First-principles data

orthorhombic Ti3WSi4 in #25, ε_biax = -1% in the (010) plane; PBEsol; density of states N(E) averaged over approximately EF ± 0.2 eV 0.467 states/eV per atom; energy difference ΔE with respect to the unstrained lattice 2.264 meV/atom; mean in-plane stress σ∥ (positive = tensile) -2.612 GPa